Within LAK on r²SCAN geometries, an O atom (bonded to 2 Ga and 1 Zn at 1.86 to 2.07 Å) in In-Ga-Zn oxide (amorphous, 4:2:3 metal atomic ratio) (melt-quench model no. 2, without defects) (remark: such values missed their lab check; a learned potential made the glass; the sign means little, as η is near 1) is found to have a nuclear quadrupole coupling constant C_Q of ¹⁷O of 4.43 MHz.
An O atom (bonded to 3 In at 2.09 to 2.21 Å) in In2O3 with an amorphous structure (melt-quench model no. 3, without defects) was studied in r²SCAN with semicore states (remark: such values missed their lab check; a learned potential made the glass), where its nuclear quadrupole coupling constant C_Q of ¹⁷O equals 6.42 MHz.
An O atom (bonded to 1 In, 1 Ga and 2 Zn; 3.39 Å from the defect) at an O vacancy holding one H (charge +1; as H on metal; the missing O was bonded to 1 In, 1 Ga and 1 Zn; nearest metals Ga at 1.7 Å, Zn at 2.1 Å, In at 2.3 Å, Zn at 2.8 Å and Zn at 3.0 Å) in InGaZnO4 with an amorphous structure was studied in LAK on r²SCAN geometries (remark: such values missed their lab check; a learned potential made the glass), where its nuclear quadrupole coupling constant C_Q of ¹⁷O equals -1.25 MHz.
An O atom (bonded to 1 In and 3 Zn at 1.94 to 2.25 Å) in In-Ga-Zn oxide (amorphous, 1:1:2 metal atomic ratio) (melt-quench model no. 3, without defects) was studied in LAK on r²SCAN geometries (remark: such values missed their lab check; a learned potential made the glass), where its nuclear quadrupole coupling constant C_Q of ¹⁷O equals -1.43 MHz.